Simulation summary

crystal	symmetry	system	method	remark	result
low-density amorphous InGaZnO4 (5.24 g/cm³)	-	O atom (neighbours Ga at 1.84 Å (which has 4 O), Zn at 1.91 Å (4 O), Zn at 1.97 Å (5 O), In at 2.63 Å (4 O); H at 2.05 Å; 2.05 Å from the defect) at an O vacancy with one H 3.1 Å away (charge -1; as H on metal; the missing O was bonded to 1 In, 2 Ga and 1 Zn; the metals nearest to the vacant site are Zn at 1.6 Å, In at 2.0 Å, Ga at 2.3 Å, In at 3.2 Å and Ga at 3.4 Å)	LAK ΔSCF on r2SCAN geometries	not checked against measurements; a learned potential made the glass; it may ionize in a larger cell; metals trap two of the electrons, and in HSE06 such forms are almost never as stable as charge +1; without the cell's charged background, about 0.2 eV higher per unit of positive charge	O 1s BE shift vs. mean O BE of the defect-free film -0.52 eV
monoclinic zirconia	P2_1/c	V(O)–Ga(Zr) complex, charge -3, on the O site with 3 Zr at 2.05 to 2.16 Å, atom: O with 1 Ga at 1.89 Å and 2 Zr at 2.07 to 2.16 Å, 1.9 Å from the defect	HSE06 ΔSCF on r2SCAN geometries	such values missed their lab check	O 1s XPS chemical shift vs. the equivalent site in the defect-free crystal -0.53 eV; O 1s BE shift referenced to the mean over O sites in the pristine host -0.78 eV
monoclinic HfO2(-111) hydroxylated to 2.3 bridged and 2.3 terminal OH groups/nm²	-	O atom (in C4H11O3Si; bonded to C and Si, and to Hf of the surface; one of 2 alike) of the adsorbed product of the step O-Si(OEt)3* + H2O → O-Si(OH)(OEt)2* + EtOH (earlier: Si(OEt)4 binds at O-H and loses OEt as EtOH), adsorbed at an areal density of 0.76/nm²	PBEsol ΔSCF on r2SCAN+rVV10 geometries	not checked against measurements; the product may have lower forms	shift in oxygen 1s binding energy from that of oxygen bonded to carbon and silicon in tetraethoxysilane vapour -0.34 eV
slab of GaN with SiO2-covered polar faces	-	O atom (bonded to 1 Si at 1.65 Å and 2 Ga at 1.98 to 2.00 Å; 3.0 Å from the defect's centre; 0.6 Å into the amorphous SiO2 from the interface at the Ga face (0001) of GaN) at an N vacancy with added O (charge +1; 1.3 Å into the GaN from the interface at the Ga face (0001) of GaN) in a stack	r2SCAN ΔSCF on HSE06 geometries	atoms' shifts narrowly missed their lab check; one small model of the interface	O 1s binding energy shift relative to the average inside the defect-free amorphous SiO2 0.01 eV